{"compound": "Nb4Mo3Ru2", "space_group": "P-3m1", "method": "PET-OMat-S (machine-learned potential)", "formation energy [eV per atom]": -0.14}
{"compound": "intermetallic Ti2Co", "space_group": "I4/mcm", "method": "HSE06 hybrid DFT", "formation energy [eV per atom]": -0.06}
{"compound": "intermetallic Hf4V5", "space_group": "I4/mmm", "method": "r2SCAN+D3(BJ)", "remark": "doubtful: it includes the strain energy of another functional's geometry", "formation energy [eV per atom]": 0.16}
{"compound": "Mg3RuPd2Sn3", "space_group": "P-62m", "method": "r2SCAN meta-GGA", "formation energy [eV per atom]": -0.43}
{"compound": "intermetallic Cr3Ru4Zn", "space_group": "R-3m", "method": "DFT (PBEsol)", "formation energy [eV per atom]": 0.13}
{"compound": "MnFe2PtPd2", "space_group": "P2/m", "method": "r2SCAN meta-GGA", "remark": "not the ground state; doubtful: it includes the strain energy of another functional's geometry", "formation energy [eV per atom]": -0.28}
{"compound": "intermetallic Mg3HgAg2", "space_group": "P4/mmm", "method": "SevenNet-0 (machine-learned potential)", "formation energy [eV per atom]": -0.22}
{"compound": "SrGeTe2", "space_group": "P4/mmm", "method": "RPA@r2SCAN", "formation energy [eV per atom]": -0.85}
{"compound": "SrScS2 (strontium scandium sulfide)", "space_group": "R-3m", "method": "DFT (PBEsol)", "formation energy [eV per atom]": -2.05}
{"compound": "intermetallic Ta5WMo4", "space_group": "P4/mmm", "method": "HSE06 hybrid DFT", "formation energy [eV per atom]": -0.18}
{"compound": "Cd2Mg2S2TeSe", "space_group": "P4/mmm", "method": "DFT (PBEsol)", "formation energy [eV per atom]": -0.77}
{"compound": "ZrTi2GeO8", "space_group": "I-42m", "method": "revTPSS", "remark": "doubtful: it includes the strain energy of another functional's geometry", "formation energy [eV per atom]": -2.73}
{"compound": "ScPb2VO6 (scandium lead vanadium oxide)", "space_group": "P4/mmm", "method": "r2SCAN meta-GGA", "formation energy [eV per atom]": -2.29}
{"compound": "intermetallic Mn5InAl4", "space_group": "P4/mmm", "method": "MS0", "remark": "doubtful: it includes the strain energy of another functional's geometry", "formation energy [eV per atom]": -0.22}
{"compound": "SrPdFeF6 (strontium palladium iron fluoride)", "space_group": "P-31c", "method": "PBE+U", "formation energy [eV per atom]": -2.69}
{"compound": "Si5Ge6C", "space_group": "Pm", "method": "r2SCAN meta-GGA", "formation energy [eV per atom]": 0.18}
{"compound": "YGeTeO6", "space_group": "P312", "method": "r2SCAN meta-GGA", "formation energy [eV per atom]": -2.08}
{"compound": "CsBiS2 (cesium bismuth sulfide)", "space_group": "R3m", "method": "HSE06 hybrid DFT", "formation energy [eV per atom]": -0.79}
{"compound": "CoCuAs", "space_group": "F-43m", "method": "DFT (PBEsol)", "formation energy [eV per atom]": 0.04}
{"compound": "RuFeP4 (ruthenium iron phosphide)", "space_group": "P2/m", "method": "HSE06 hybrid DFT", "formation energy [eV per atom]": -0.53}
{"compound": "Sc2Rb2As2S", "space_group": "I4/mmm", "method": "WC", "remark": "doubtful: it includes the strain energy of another functional's geometry", "formation energy [eV per atom]": -1.18}
{"compound": "Rh2Al2Si", "space_group": "P-3m1", "method": "MACE-MPA-0 (machine-learned potential)", "formation energy [eV per atom]": -0.80}
{"compound": "TiRuNi2Si5 (titanium ruthenium nickel silicide)", "space_group": "P3m1", "method": "RPA@r2SCAN", "formation energy [eV per atom]": -0.33}
{"compound": "YLaCN2O2", "space_group": "P3m1", "method": "MS-B86bl", "remark": "doubtful: the cell isn't fully relaxed", "formation energy [eV per atom]": -2.08}
{"compound": "intermetallic Rh2Pt7", "space_group": "Fmmm", "method": "AM05", "remark": "doubtful: it includes the strain energy of another functional's geometry", "formation energy [eV per atom]": -0.01}
{"compound": "Cd3Pb2Se5 (cadmium lead selenide)", "space_group": "Imm2", "method": "mBEEF", "remark": "doubtful: it includes the strain energy of another functional's geometry", "formation energy [eV per atom]": -0.54}
{"compound": "RbLiMgSe2 (rubidium lithium magnesium selenide)", "space_group": "I-4m2", "method": "RPA@r2SCAN", "remark": "doubtful: it includes the strain energy of another functional's geometry", "formation energy [eV per atom]": -1.53}
{"compound": "HgPb2Te2Cl2", "space_group": "C2/m", "method": "r2SCAN meta-GGA", "formation energy [eV per atom]": -0.67}
{"compound": "intermetallic Au2InBi", "space_group": "P4/mmm", "method": "LAK", "formation energy [eV per atom]": -0.08}
{"compound": "In8Al2P8BiSb", "space_group": "Pm", "method": "r2SCAN+rVV10", "remark": "doubtful: it includes the strain energy of another functional's geometry", "formation energy [eV per atom]": -0.30}
{"compound": "Fe5Ga2Si (iron gallium silicide)", "space_group": "I4/mmm", "method": "MACE-MPA-0 (machine-learned potential)", "formation energy [eV per atom]": -0.20}
{"compound": "GaSb5Te9", "space_group": "P3m1", "method": "r2SCAN+D3(BJ)", "formation energy [eV per atom]": -0.14}